* the aqueous conversion of [Ce(H3SiO4)2(H2O)6]²⁺ (dodecahedral, singlet, ligand bound by 2 O, protonated at O ×6) to [Ce(H3SiO4)2(H2O)5]²⁺ (dodecahedral, singlet, ligand bound by 2 O and 1 OH, protonated at O ×5 and coordinated O), balanced by liquid water; ligand, in any protonation state: silicate: ωB97M-V/SMD//B3LYP-D4 with no outer waters (remark: not checked against measurements) change in standard Gibbs free energy at 25 °C 9.7 kJ/mol
* cubic cadmium telluride, Si-on-Cd substitution, under the most favourable growth conditions for the dopant, Δμ_Si = 0 eV and Δμ_Cd = -0.87 eV relative to the elemental phases: r2SCAN+rVV10 with HSE06 band edges (remark: not checked against measurements) formation energy (charge +2, Fermi level at VBM) -0.23 eV, formation energy (charge +1, Fermi level at VBM) 0.67 eV, formation energy (charge 0, Fermi level at VBM) 1.81 eV, energy of defect formation with the Fermi level at the gap centre 1.34 eV
* bare GaN(10-10) surface, surface N atom (bonded to 3 Ga, and to B of the adsorbate; level with the adsorbate-free surface's top heavy atom) beside intact adsorbed BF3, areal coverage of 1.01 per square nanometer: HSE06 ΔSCF on r2SCAN+rVV10 geometries (remark: its lab check passed, but had no case like this; partly dissociated, with a bond stretched by over 18%) N 1s BE (vs. E_vac of the adsorbate-free surface, one-point calibration to experiment) 402.39 eV, N 1s CLS relative to the substrate component 0.60 eV
* an SnS-type monolayer of Pb2STe (Pb and S above, Pb and Te below), uniform polarization reversal at fixed lattice, s is the path length over all atoms: r2SCAN+rVV10 (remark: not checked against measurements) metal-atom polar displacement along the armchair axis (s = 0.12 Å) 0.24 angstrom, metal-atom polar displacement along the armchair axis (s = 0.23 Å) 0.19 angstrom, metal-atom polar displacement along the armchair axis (s = 0.37 Å) 0.10 angstrom, metal-atom polar displacement along the armchair axis (s = 0.5 Å) 0.01 angstrom, metal-atom polar displacement along the armchair axis (s = 0.59 Å) -0.05 angstrom, metal-atom polar displacement along the armchair axis (s = 0.71 Å) -0.13 angstrom
* cubic scandium oxide, Co-on-Sc substitution, lattice site of multiplicity 8 and Wyckoff letter a, bonded to 6 O, bond lengths averaging 2.12 Å: HSE06 (remark: a charge may not be stable; a further charge may be stable; this method missed its lab check) lowest stable charge state q -2 e
* monoclinic gallium oxide, Al–Mg complex (Al_Ga–Mg_Ga), charge 0, spin 1/2, on the Ga site with 6 O at a mean 2.00 Å and the Ga site with 6 O at a mean 2.00 Å, about C1 symmetry, nucleus: O with 1 Ga at 1.93 Å, 1 Al at 2.00 Å and 1 Mg at 2.17 Å, with the most spin: HSE06 p-projected spin magnetization within the atom's PAW sphere 0.683 electrons
* monoclinic zirconia (space group P21/c), Sr–vacancy complex (Sr_Zr–V_O), most stable configuration of each charge state: HSE06 (remark: not checked against measurements) relaxation volume in charge state -2 with the Fermi level at the valence band maximum 9.3 Å^3, trace of the relaxation volume tensor for q = -2, E_F at the CBM 10.4 Å^3, rate of change of the formation energy with equibiaxial tensile strain in (001), charge -2, Fermi level at the top of the valence band -270 meV/%, dE_f/dε (uniaxial stress ∥ [100], tensile ε > 0, q = -2, E_F = E_VBM) -108 meV/%
* outward migration of atomic hydrogen at the silicon-terminated (110) surface of Mo3Si, 1.5 H/nm², most stable site at 2.15–4.3 Å depth → most stable site at depth ≤ 2.15 Å: r2SCAN+rVV10 on rescaled rev-vdW-DF2 geometries (remark: not checked against measurements; not the effective barrier, as the route passes a lower minimum that would trap the atom) saddle-point energy relative to the initial site, ZPE not included 0.41 eV
* wurtzite aluminum nitride (space group P63mc), Ge–Sc complex (Ge_Al–Sc_Al), charge 0, spin 1/2, about C1 symmetry, nucleus: Al with 4 N at 1.87 to 1.90 Å, 3.17 Å from the atom with the most spin: HSE06 (remark: this charge is never the stable one; the isotropic part lacks core polarization) ²⁷Al isotropic hyperfine coupling constant 17.9 MHz, ²⁷Al anisotropic hyperfine constant b (A∥ = a + 2b) 1.45 MHz
* low-cristobalite SiO2 (101) facet terminated by single silanols at 4.9/nm², Ga atom (in C12H31GaN3; bonded to 3 N, and to O of the surface) of reacted Ga(NEt2)3 (turned into C12H31GaN3 (with H from the slab, on O)), areal coverage of 0.61 per square nanometer: HSE06 ΔSCF on r2SCAN+rVV10 geometries (remark: its lab check passed, but had no case like this; its calibration, in a metal, may not carry over; other products may be lower) Ga 2p3/2 BE (vs. E_vac of the adsorbate-free surface, one-point calibration to experiment) 1123.02 eV
* α-MoO3(010) (initially bare) at a coverage of 3.1 HCl/nm², 1.29 nm² surface cell: rev-vdW-DF2//r2SCAN+rVV10 (remark: a rebuilt layer, which a real surface needn't reach; the slab may be too thin) vacuum-level shift ΔE_vac from the unmodified surface, with the slab-interior potential as reference -1.08 eV
* the product complex of the gas-phase protolysis Ir(CH2CHCHCH2)Cp + N2H4 → Ir(CH2CHCHCH2)(NH2NH) + CpH, singlet: ωB97X-D3(BJ) molar entropy at 298 K and 1 bar referenced to the isolated reactants -182.5 J/(mol K), total Hirshfeld charge of the reactant 1 fragment -0.06 e
* SrO (space group Fm-3m), cleavage on the (111) plane, cut between atomic planes 1.49 Å apart, with Sr outermost on one side and O on the other: PBEsol on rescaled r2SCAN geometries (remark: not checked against measurements) σ_max of the rigid traction–separation curve (estimated at the r²SCAN peak position) 40.3 GPa
* P vacancy near the Al2O3/In-terminated InP(001) interface, 2.0 Å from interface 1 toward the InP bulk, top cation-terminated (001) InP/Al2O3 boundary, bonds to 4 In: HISS (remark: one site in one model; shallow levels aren't counted; includes a wider rearrangement of the stack; a charge may be bound only by the small cell) charge state with minimum formation energy at the InP VBM 3 e, stable defect charge state at E_F = E_C of InP -1 e
* CH3(ads) on CH2CHCHCH2-precovered Ru(0001) with a CH2CHCHCH2 areal density of 2.0 × 10^14 cm⁻², surface cell area 1.02 nm²: rev-vdW-DF2 (remark: this method missed its lab check on clean surfaces) E_ads (negative if bound) -2.27 eV, adsorption energy penalty vs. the clean surface (positive = weaker binding) 0.22 eV
* the reactant complex of the gas-phase insertion SiH2Cl2 + GeH2 → GeH3SiHCl2, singlet: PBE0-D3(BJ)//ωB97X-D3(BJ) (remark: not checked against measurements) enthalpy at 298 K with respect to the infinitely separated reactants -42.0 kJ/mol
* amorphous 3:1:2 indium-gallium-zinc oxide, O atom (bonded to 1 Ga and 3 Zn; 3.60 Å from the defect) at an O vacancy with one H 2.8 Å away (charge -1; as H on metal; the missing O was bonded to 2 In, 1 Ga and 1 Zn; the metals nearest to the vacant site are In at 1.5 Å, In at 2.1 Å, Zn at 2.2 Å, Ga at 2.2 Å and Ga at 3.4 Å): HSE06 on r2SCAN geometries (remark: such values missed their lab check; a learned potential made the glass; metals trap two of the electrons, and in HSE06 such forms are almost never as stable as charge +1) ¹⁷O C_Q -3.22 MHz
* interstitial O in amorphous In-Ga-Zn oxide (In:Ga:Zn = 1:1:2), at a site where it rests at charge 0 as a peroxide ion, with O bonded to In at 2.17 Å, Zn at 2.25 Å, In at 2.31 Å, and O bonded to Zn at 1.95 Å, In at 2.12 Å: HISS (remark: a learned potential made the glass; not checked against measurements, and a related check on crystals missed; a single hole may be bound too weakly; one site in one model) effective Hubbard correlation energy U of the defect -1.10 eV
* hexagonal TiB2 (titanium diboride) (space group P6/mmm), Cl at a vacancy trap on the B sublattice, Cl with 3 B and 6 Ti neighbors, including B vacancy formation, chemical potentials from gaseous Cl2 for Cl and the pure element for B: r2SCAN (remark: not checked against measurements) solution energy without ZPE correction 8.85 eV, ZPE-corrected solution energy 8.89 eV
* surface step MoCl4* + Al* → MoCl3* + AlCl* on an Mo(321) slab carrying 5.4 preadsorbed Al atoms per nm², surface cell area 1.11 nm²: optB88-vdW//rev-vdW-DF2 (remark: the same calculation in rev-vdW-DF2 missed its lab check on clean surfaces' barriers; it may split as it lands; only an estimate, as no saddle converged) ΔE‡ from the separately adsorbed reactants 0.65 eV
* the gas-phase protolysis Al(N(CH3)2)3 + PH3 → Al(N(CH3)2)2(PH2) + HN(CH3)2: ωB97X-D3(BJ) ΔS_rxn at 298 K and 1 bar 43.2 J/(mol K), ZPE contribution to the enthalpy of reaction 9.6 kJ/mol
* pristine (10-10) surface of wurtzite ZnO, ordered monolayer of the carboxylic acid C13H26O2 (R-COOH → RCOO* + H*, R = dodecyl, H* on a surface anion), packing density 4.47 molecules/nm², 3 per supercell: rev-vdW-DF2 number of tail bonds in the gauche conformation 0 per cell, ⟨N_bonds⟩ (molecule–surface) 1.33 per molecule, average O(molecule)–Zn(surface) bond distance 1.97 angstrom
* gas-phase addition WO2Cl2 + SiH3N(CH3)2 → WO(N(CH3)2)(SiH3O)Cl2: PBE0-D3(BJ)//ωB97X-D3(BJ) (remark: not checked against measurements) activation enthalpy at 298 K relative to the separated reactants on the singlet surface -18.5 kJ/mol
* Sn_Ga + F near the interface of amorphous HfO2 on amorphous InGaZnO4, in the amorphous InGaZnO4, 1.1 Å away from interface 1: HSE06 (remark: one site in one model; a lower state of another sort isn't counted; the passivant doesn't stay bonded at the defect; includes a wider rearrangement of the stack; not checked against measurements) binding energy of F relative to interstitial F at 5.0 Å into the amorphous InGaZnO4, positive for bound, E_F at the a-InGaZnO4 VBM 3.61 eV, binding energy versus interstitial F 5.0 Å into amorphous InGaZnO4, positive if bound, E_F at the center of the a-InGaZnO4 band gap 0.99 eV